First-principles data

The boron-phosphorus pair (B_{C}–P_{C}) in 4H-SiC (in its lowest form at each charge) was studied in HSE06 (remark: not checked against measurements), where its V_rel (q = 0) equals 16.6 Å³, its strain derivative of the formation energy in charge state 0 under tensile biaxial strain in the (001) plane equals -441 meV/%, its strain derivative of the defect formation energy for uniaxial stress along [100] (tensile strain positive), charge state 0, minimum over defect orientations equals -177 meV/% and its dE_f/dε for uniaxial stress ∥ [100] (ε > 0 in tension, q = 0, max. over orientations) equals -173 meV/%. Within PBEsol, a germanium interstitial defect in Si (in the lowest form on its migration path) (remark: a rival form or path lies close; the same calculation in r2SCAN missed its lab check) is found to have a V_rel (q = 0) of 13.3 Å³. The vacancy-vacancy pair (V_{O}–V_{O}) in m-HfO2 (in its lowest form at each charge) was studied in r²SCAN (remark: not checked against measurements), where its relaxation volume in charge state -1 with the Fermi level at the valence band maximum equals -1.7 Å³ and its defect relaxation volume in charge state -1 at E_F = E_CBM equals -2.6 Å³. Within PBEsol, an iron interstitial defect in alpha-quartz SiO2 (P3_221, #154) (in the lowest form on its migration path) (remark: not checked against measurements) is found to have a relaxation volume in charge state +2 with the Fermi level at the valence band maximum of 2.1 Å³ and a defect relaxation volume in charge state +2 at E_F = E_CBM of 27.1 Å³. A chromium dopant on a gallium site in monoclinic Ga2O3 (in its lowest form at each charge) was studied in r²SCAN (remark: not checked against measurements), where its relaxation volume in charge state +2 with the Fermi level at the valence band maximum equals 0.8 Å³ and its defect relaxation volume in charge state +2 at E_F = E_CBM equals 15.3 Å³. Within r²SCAN, a chlorine interstitial defect in Mo (Im-3m, #229) (another low site, Cl next to 6 Mo, 1.58 Å from the nearest ideal Mo site) (remark: rough, from a coarse k-mesh) is found to have a trace of the relaxation volume tensor of 18.8 Å³. Interstitial Sn in wurtzite AlN (P63mc) (in the lowest form on its migration path) was studied in PBEsol (remark: depends on the cell's size; a rival form or path lies close; not checked against measurements), where its V_rel (q = 0) equals 27.5 Å³. An arsenic interstitial defect in magnesium oxide (MgO) (in the lowest form on its migration path) was studied in r²SCAN (remark: not checked against measurements), where its relaxation volume in charge state +3 with the Fermi level at the valence band maximum equals 33.9 Å³ and its defect relaxation volume in charge state +3 at E_F = E_CBM equals 63.3 Å³. N on O's site next to a vacancy of O in α-Al2O3 (R-3c) (in its lowest form at each charge) was studied in DD-r²SCAN (remark: not checked against measurements), where its relaxation volume in charge state -1 with the Fermi level at the valence band maximum equals 1.8 Å³, its defect relaxation volume in charge state -1 at E_F = E_CBM equals -6.3 Å³, its dΔE_f/dε for (001) in-plane biaxial strain (positive in tension), q = -1, ε_F = 0 at the VBM equals -132 meV/%, its strain derivative of the defect formation energy for uniaxial stress along [100] (tensile strain positive), charge state -1, E_F at the VBM, minimum over defect orientations equals -76 meV/% and its strain coefficient of the formation energy (tension positive) for uniaxial loading along [100] with free lateral relaxation, most positive over orientations, charge -1, Fermi level at E_V equals -16 meV/%. Within RPBE, a phosphorus dopant on a titanium site in titanium nitride (TiN) (remark: not checked against measurements) is found to have a trace of the relaxation volume tensor of -1.7 Å³, a biaxial strain coefficient of the formation energy, (001) plane, tensile strain positive of 42 meV/% and a strain derivative of the defect formation energy under uniaxial tension along [100] of 17 meV/%. Within r²SCAN, interstitial aluminum in Al-Sc compound Al3Sc (Pm-3m, #221) (Al-Al dumbbell on Al's site, oriented about ⟨100⟩) is found to have a relaxation volume V_rel calculated with a supercell of 108 lattice sites of 25.9 Å³. Within r²SCAN, a hydrogen interstitial defect in W (Pm-3n, #223) (most stable site, H next to 4 W) (remark: rough, from a coarse k-mesh) is found to have a trace of the relaxation volume tensor of 2.2 Å³. Within HSE06, a chlorine dopant on an oxygen site in monoclinic ZrO2 (P2_1/c, #14) (in its lowest form at each charge) (remark: not checked against measurements) is found to have a relaxation volume in charge state -1 with the Fermi level at the valence band maximum of 7.1 Å³, a defect relaxation volume in charge state -1 at E_F = E_CBM of 7.7 Å³, a dΔE_f/dε for (001) in-plane biaxial strain (positive in tension), q = -1, ε_F = 0 at the VBM of -305 meV/% and a strain derivative of the defect formation energy under uniaxial tension along [100], charge state -1, Fermi level at the VBM of -62 meV/%. A boron interstitial defect in Ag (in the lowest form on its migration path) was studied in r²SCAN (remark: the same calculation in PBEsol missed its lab check), where its trace of the relaxation volume tensor equals 11.4 Å³. Within DD-r²SCAN, interstitial Ni in wurtzite GaN (P63mc) (in its lowest form at each charge) (remark: not checked against measurements) is found to have a relaxation volume in charge state +1 with the Fermi level at the valence band maximum of 11.0 Å³, a defect relaxation volume in charge state +1 at E_F = E_CBM of 17.0 Å³, a dΔE_f/dε for (001) in-plane biaxial strain (positive in tension), q = +1, ε_F = 0 at the VBM of -243 meV/%, a strain derivative of the defect formation energy for uniaxial stress along [100] (tensile strain positive), charge state +1, E_F at the VBM, minimum over defect orientations of -91 meV/% and a strain coefficient of the formation energy (tension positive) for uniaxial loading along [100] with free lateral relaxation, most positive over orientations, charge +1, Fermi level at E_V of -64 meV/%. Ag on Ge's site in rutile GeO2 (P42/mnm) (in its lowest form at each charge) was studied in DD-r²SCAN (remark: not checked against measurements), where its relaxation volume in charge state -1 with the Fermi level at the valence band maximum equals 9.6 Å³ and its defect relaxation volume in charge state -1 at E_F = E_CBM equals 1.2 Å³. A titanium dopant on an indium site in bixbyite In2O3 (Ia-3, #206) (in its lowest form at each charge) was studied in HSE06 (remark: not checked against measurements), where its relaxation volume in charge state +1 with the Fermi level at the valence band maximum equals -7.8 Å³, its defect relaxation volume in charge state +1 at E_F = E_CBM equals -1.8 Å³, its minimum dE_f/dε over defect orientations for biaxial tensile strain in the (001) plane, q = +1, E_F at the VBM equals 78 meV/%, its max. slope of formation energy vs. (001) biaxial tensile strain across orientational variants of the defect, q = +1, E_F = VBM equals 89 meV/%, its strain derivative of the defect formation energy for uniaxial stress along [110] (tensile strain positive), charge state +1, E_F at the VBM, minimum over defect orientations equals 24 meV/% and its strain coefficient of the formation energy (tension positive) for uniaxial loading along [110] with free lateral relaxation, most positive over orientations, charge +1, Fermi level at E_V equals 30 meV/%. He trapped at a vacancy of Si in NiSi (Pnma) (He next to 6 Ni and 4 Si) was studied in r²SCAN (remark: rough, from a coarse k-mesh), where its trace of the relaxation volume tensor equals -0.2 Å³. Within HSE06, a copper dopant on a gallium site in gallium arsenide (GaAs) (in its lowest form at each charge) is found to have a relaxation volume in charge state -1 with the Fermi level at the valence band maximum of -4.6 Å³, a defect relaxation volume in charge state -1 at E_F = E_CBM of -23.4 Å³, a minimum dE_f/dε over defect orientations for biaxial tensile strain in the (001) plane, q = -1, E_F at the VBM of -35 meV/%, a max. slope of formation energy vs. (001) biaxial tensile strain across orientational variants of the defect, q = -1, E_F = VBM of 53 meV/%, a strain derivative of the defect formation energy for uniaxial stress along [110] (tensile strain positive), charge state -1, E_F at the VBM, minimum over defect orientations of -17 meV/% and a strain coefficient of the formation energy (tension positive) for uniaxial loading along [110] with free lateral relaxation, most positive over orientations, charge -1, Fermi level at E_V of 26 meV/%. Within DD-r²SCAN, Mg on Si's site next to O on N's site in β-Si3N4 (P63/m) (in its lowest form at each charge) (remark: not checked against measurements) is found to have a relaxation volume in charge state +1 with the Fermi level at the valence band maximum of 8.4 Å³ and a defect relaxation volume in charge state +1 at E_F = E_CBM of 10.7 Å³.